Computed values

## Pt3S2Te3Se, nanosheet
PET-MAD-S 1.6 (machine-learned potential) results
enthalpy of mixing from the two-dimensional end members Pt3S2Se4 and Pt3S2Te4 of the same structure type: 5.919 meV atom⁻¹